Calculated properties

We ran r2SCAN on BaSrAg4Ge2Si2 (Amm2) and found that its average bond length from Ba to its 16 closest atoms is 3.455 Å.